DFT results

We ran a search for hops corrected in HSE06 (with a learned potential, which alone relaxed some or all structures) on tetragonal BiOBr (P4/nmm) (ion: Br, by: vacancy, directions: 1) and found that its HSE06 migration energy for vacancy-mediated Br diffusion along the most favorable pathway is 0.83 eV.